First-principles data

r2SCAN run on rhodium (#225), constant hydrostatic P = 8 GPa, tension ∥ [111], other σij relaxed, σ and ε referenced to the state under P alone (remark: run without spin, though a magnetic state lies lower at the highest stress) finished: distance between the Rh-Rh neighbours that the load stretches most (at 0% tensile strain) = 2.663 Å, distance between the Rh-Rh neighbours that the load stretches most (at 1% tensile strain) = 2.679 Å, distance between the Rh-Rh neighbours that the load stretches most (at 2.5% tensile strain) = 2.704 Å, distance between the Rh-Rh neighbours that the load stretches most (at 5% tensile strain) = 2.745 Å, distance between the Rh-Rh neighbours that the load stretches most (at 7.5% tensile strain) = 2.787 Å